Calculated properties

[r²SCAN] reduced-density amorphous InGaZnO4 (ρ = 4.75 g cm⁻³), In atom (bonded to 5 O; 3.95 Å from the defect) at interstitial H (charge -1; as H on metal; nearest metals Ga at 1.6 Å, In at 2.2 Å, Zn at 3.5 Å, Zn at 3.8 Å and In at 4.0 Å) (remark: such values missed their lab check, which had only other elements; a learned potential made the glass; usually not the lowest form at this charge): ¹¹⁵In nuclear quadrupole coupling constant (C_Q) = 403 MHz, EFG asymmetry parameter η = 0.38